La2MgNi4Sn3 [P-4m2] by r2SCAN -> real part of the dielectric function at 633 nm -2.2, Im(ε) at 633 nm 13
PtCaGe₂Si [I4mm] by r2SCAN -> real part of the dielectric function at 633 nm -3.0, Im(ε) at 633 nm 14
ScNiSn [Pnma] by r2SCAN -> real part of the dielectric function at 633 nm 3.7, Im(ε) at 633 nm 16
CaPd6Bi2 [P-3m1] by r2SCAN -> real part of the dielectric function at 633 nm -6.6, Im(ε) at 633 nm 16
Sr2Ca2Ni3C5 [C2/m] by r2SCAN -> real part of the dielectric function at 633 nm 4.2, Im(ε) at 633 nm 7.9
Zn₄Cu₂Y [I4/mmm] by r2SCAN -> real part of the dielectric function at 633 nm -4.0, Im(ε) at 633 nm 19
NiMo₃B₃ [Cmcm] by r2SCAN -> real part of the dielectric function at 633 nm 2.2, Im(ε) at 633 nm 29
Pt₂MgBa₂ [Immm] by r2SCAN -> real part of the dielectric function at 633 nm -3.2, Im(ε) at 633 nm 11